{"formula": "Mo2Te8VW", "sg": "Pm, monoclinic", "xc": "optB88-vdW", "calculated band gap [eV]": 0.00}
{"formula": "PbSe3V", "sg": "Pm-3m, cubic", "xc": "HSE06 hybrid DFT", "remark": "not the ground state", "calculated band gap [eV]": 0.00}
{"formula": "spinel MnSc2Se4", "xc": "DFT-LDA", "calculated band gap [eV]": 0.28}
{"formula": "HfN8Si5", "sg": "I-4, tetragonal", "xc": "HSE06@PBE", "calculated band gap [eV]": 4.79}
{"formula": "GaSe", "case": "2D form, -0.5% uniaxial strain along the shortest lattice vector", "xc": "HSE06@PBE", "calculated band gap [eV]": 2.64}
{"formula": "Rb3AuO2", "sg": "R-3c", "xc": "HSE06@PBE", "calculated band gap [eV]": 3.35}
{"formula": "PbMgSeTe", "sg": "R3m", "xc": "DFT-LDA", "calculated band gap [eV]": 1.18}
{"formula": "NbScSe4", "sg": "P-6m2, hexagonal", "xc": "optB88-vdW", "calculated band gap [eV]": 0.00}
{"formula": "Mo4S3Se4Te", "sg": "Pm, monoclinic", "case": "uniaxially strained by +0.5% along [010]", "xc": "PBE+D3(BJ)", "calculated band gap [eV]": 0.53}
{"formula": "InScO3", "sg": "C2/m", "case": "+3% biaxial strain in the (010) plane", "xc": "DFT (PBE)", "calculated band gap [eV]": 2.44}
{"formula": "ZnSnO2", "sg": "P4mm", "xc": "PBE0@PBE", "calculated band gap [eV]": 2.90}
{"formula": "Ge3SiTi2", "sg": "C2, monoclinic", "xc": "SCAN", "calculated band gap [eV]": 0.00}
{"formula": "AlLuO3", "sg": "P63/mmc, hexagonal", "xc": "SCAN", "calculated band gap [eV]": 4.13}
{"formula": "ilmenite-type ZnSiO3", "sg": "R-3", "case": "at 4.5 GPa", "xc": "HSE06 hybrid DFT", "calculated band gap [eV]": 6.14}
{"formula": "Al4As3P", "sg": "R3m, rhombohedral", "xc": "GW (G0W0@PBE)", "calculated band gap [eV]": 2.10}
{"formula": "NbHfO4", "sg": "Cmmm", "xc": "LAK", "calculated band gap [eV]": 0.00}